Calculated properties

| compound | space group | system | functional | remark | orientationally averaged effective hole mass (harmonic average) [m₀] |
|---|---|---|---|---|---|
| N2 O3 Rb2 S1 Se2 | Pm, monoclinic | - | AM05 | doubtful | 2.552 |
| gallium(II) sulfide | P6₃mc, hexagonal | two-dimensional structure, 2 ML | RPBE+D3 | doubtful | 4.729 |
| Ga3 In1 Mg2 O8 | R-3m, rhombohedral | - | PBE | doubtful | 1.578 |
| Cd1 Cl4 Mg1 | C2/m, monoclinic | - | PBE+D3 | - | 1.481 |